Computed values

Formula  Space group  System  Method  Remark  Result
Mg2CdZnS4  P3m1  neutral Zn vacancy (site 2 of 2), 48-atom cell  r2SCAN  -  cell spin magnetic moment 1.945 Bohr magnetons; maximum atom-resolved spin moment 0.284 Bohr magnetons
WAlO4  C2/m  P-on-O substitution (P(O)) (site 1 of 3), 4.17% P  r2SCAN  -  cell spin magnetic moment 1 Bohr magnetons; maximum atom-resolved spin moment 0.283 Bohr magnetons
Na2TiTeO6  R3  N substituting for O (site 2 of 2), 1 in 18  r2SCAN+D3(BJ)  -  cell spin magnetic moment 1 Bohr magnetons; maximum atom-resolved spin moment 0.718 Bohr magnetons
NaBaBO3  C2/m  neutral Ba monovacancy (V(Ba)), 48-atom cell  r2SCAN  -  cell spin magnetic moment 2 Bohr magnetons; maximum atom-resolved spin moment 0.150 Bohr magnetons
betaII-dilithium manganese silicate  -  Cu-on-Mn substitution (Cu(Mn)), 1 in 4  mTASK  -  cell spin magnetic moment 16 Bohr magnetons; maximum atom-resolved spin moment 4.618 Bohr magnetons
InGa7Se5S3  P1  Br-on-S substitution (Br(S)) (site 3 of 3), 1 in 6  LDA  doubtful: the moment doesn't fit the electron count, so bands are partly filled on this k-mesh  cell spin magnetic moment 0.767 Bohr magnetons; maximum atom-resolved spin moment 0.170 Bohr magnetons
Na2LaO6I  R-3  Cl-on-O substitution (Cl(O)), 1 in 18  r2SCAN  -  cell spin magnetic moment 1 Bohr magnetons; maximum atom-resolved spin moment 0.162 Bohr magnetons
monoclinic zirconium(IV) molybdate  C2/c  Ta-on-Mo substitution (Ta(Mo)), 1 in 8  r2SCAN+rVV10  -  cell spin magnetic moment 1 Bohr magnetons; maximum atom-resolved spin moment 0.687 Bohr magnetons
rock-salt CdS  Fm-3m  Sc substituting for Cd, 1 in 16  optPBE-vdW  doubtful  cell spin magnetic moment 0.524 Bohr magnetons; maximum atom-resolved spin moment 0.019 Bohr magnetons
chalcopyrite CuBSe2  -  Fe-on-B substitution (Fe(B)), 1 in 10  PBEsol  doubtful: the moment doesn't fit the electron count, so bands are partly filled on this k-mesh  cell spin magnetic moment 4.185 Bohr magnetons; maximum atom-resolved spin moment 3.006 Bohr magnetons
KTl  Cmce  neutral K monovacancy (V(K)) (next to 4 K and 6 Tl), 24-atom cell  r2SCAN  -  cell spin magnetic moment 1 Bohr magnetons; maximum atom-resolved spin moment 0.056 Bohr magnetons
MoSeTe  -  Bi-on-Te substitution (Bi(Te)) in a sheet, 1 in 12  LDA  doubtful  cell spin magnetic moment 0.000 Bohr magnetons; maximum atom-resolved spin moment 0.000 Bohr magnetons
Ga2Te5  I4/m  Pb substituting for Ga, 1 in 16  WC  doubtful: the moment doesn't fit the electron count, so bands are partly filled on this k-mesh  cell spin magnetic moment 0.628 Bohr magnetons; maximum atom-resolved spin moment 0.093 Bohr magnetons
Ga3AlTeSe3  P3m1  neutral Al monovacancy (V(Al)) (next to 1 Ga and 3 Te), 64-atom cell  r2SCAN+D3(BJ)  doubtful: the moment doesn't fit the electron count, so bands are partly filled on this k-mesh  cell spin magnetic moment 0.556 Bohr magnetons; maximum atom-resolved spin moment 0.109 Bohr magnetons
Al2NP  P3m1  Se substituting for P (site 2 of 2), 1 in 8  PBEsol  doubtful  cell spin magnetic moment 0.293 Bohr magnetons; maximum atom-resolved spin moment 0.015 Bohr magnetons
γ-InSe  R3m  Ni substituting for In (site 2 of 2), 1 in 14  DSH  doubtful  cell spin magnetic moment 1 Bohr magnetons
In4Al3As4Sb3  Cm  neutral In monovacancy (V(In)) (next to 3 As and 1 Sb), 42-atom cell  PBEsol  doubtful: it relaxed to a cell whose proportions differ from the given one's by over 8%  cell spin magnetic moment 0.193 Bohr magnetons; maximum atom-resolved spin moment 0.022 Bohr magnetons
Li2BaMnV2O8  P-3  neutral O monovacancy (v(O)) (5-fold site), 42-atom cell  PBEsol  -  cell spin magnetic moment 15 Bohr magnetons; maximum atom-resolved spin moment 4.021 Bohr magnetons
Ga3AlP3Sb  P3m1  Zn substituting for Al (next to 3 P and 1 Sb), 1 in 6  r2SCAN  doubtful  cell spin magnetic moment 0.250 Bohr magnetons; maximum atom-resolved spin moment 0.034 Bohr magnetons
Al3NP2  P3m1  neutral Al monovacancy (V(Al)) (site 6 of 6), 48-atom cell  vdW-DF-C09  doubtful: the moment doesn't fit the electron count, so bands are partly filled on this k-mesh  cell spin magnetic moment 1.942 Bohr magnetons; maximum atom-resolved spin moment 0.489 Bohr magnetons
Li3LuBr6  C2  neutral Lu monovacancy (V(Lu)), 50-atom cell  TASK  -  cell spin magnetic moment 1.001 Bohr magnetons; maximum atom-resolved spin moment 0.197 Bohr magnetons
Hf2TiV2N5  R3m  H-on-N substitution (H(N)) (site 1 of 5), 1 in 20  r2SCAN  doubtful: the cells may be in different spin or electronic states, so their differences needn't come from the stated change  cell spin magnetic moment 14.61 Bohr magnetons
LuVO4  C2/c  Re substituting for Lu, 1 in 4  r2SCAN  -  cell spin magnetic moment 4 Bohr magnetons
Cs2PdI2Br4  I4/mmm  S-on-Br substitution (S(Br)), 1 in 16  r2SCAN  -  cell spin magnetic moment 1 Bohr magnetons; maximum atom-resolved spin moment 0.503 Bohr magnetons
Ba3V2O8  R-3m  P substituting for O (5-fold site), 12.5% P  r2SCAN  -  cell spin magnetic moment 1 Bohr magnetons; maximum atom-resolved spin moment 0.430 Bohr magnetons
BiGaO3  P21/c  Zn-on-Ga substitution (Zn(Ga)), 1 in 8  WC  -  cell spin magnetic moment 1 Bohr magnetons; maximum atom-resolved spin moment 0.189 Bohr magnetons
Mg2ZnO3  Cmmm  neutral Mg monovacancy (V(Mg)) (site 3 of 3), 48-atom cell  r2SCAN  doubtful: the moment doesn't fit the electron count, so bands are partly filled on this k-mesh  cell spin magnetic moment 0.572 Bohr magnetons; maximum atom-resolved spin moment 0.054 Bohr magnetons
ZnSnGe2O7  C2  Al-on-Sn substitution (Al(Sn)), 1 in 4  BLYP+U  -  cell spin magnetic moment 0.999 Bohr magnetons; maximum atom-resolved spin moment 0.100 Bohr magnetons
MgCd3Zn2O6  Pm  neutral Cd monovacancy (V(Cd)) (site 3 of 3), 24-atom cell  SCAN+rVV10  -  cell spin magnetic moment 2 Bohr magnetons; maximum atom-resolved spin moment 0.573 Bohr magnetons
SnGeN2  Ima2  Bi-on-Sn substitution (Bi(Sn)), 1 in 8  LDA  doubtful  cell spin magnetic moment 0.370 Bohr magnetons; maximum atom-resolved spin moment 0.137 Bohr magnetons
O1-nickel(IV) oxide  -  Cu-on-Ni substitution (Cu(Ni)), 1 in 9  rVV10  -  cell spin magnetic moment 0.923 Bohr magnetons; maximum atom-resolved spin moment 0.372 Bohr magnetons
rock-salt stannous selenide  -  Fe-on-Sn substitution (Fe(Sn)), 1 in 16  r2SCAN+rVV10  -  cell spin magnetic moment 4 Bohr magnetons; maximum atom-resolved spin moment 3.385 Bohr magnetons